Simulation summary

rSCAN run on CrN in P63/mmc finished: near-Fermi-level density of states (DOS, window half-width ≈ 0.2 eV) = 0.663 states/eV per atom